Computed values

Task: estimate the ωB97X-D3(BJ) result for the prereaction complex for the ligand exchange ScCl3(g) + SiH3N(CH3)2(g) → Sc(N(CH3)2)Cl2(g) + SiH3Cl(g) (2S+1 = 1).
Answer: entropy with respect to the infinitely separated reactants (298 K, 1 bar) -172.6 J/(mol K) and Σq_Hirshfeld (atoms of reactant 1) -0.33 e

Q: What does r2SCAN molecular dynamics give for the recoil ejection of F from the surface of α-quartz SiO2(0001) with 9.7 geminal silanols per nm², then modified (added HF: 0.7 per nm²) (fluorine at a depth of 2.44 Å from the slab's highest atom, attached through 1 F–Si bond, recoiling perpendicularly outward, 0 K, 1.44 nm² cell) (remark: not checked against measurements)?
A: The minimum recoil kinetic energy needed to escape the surface is 10.0 eV and the threshold recoil energy normalized to the frozen-atom removal energy is 1.41.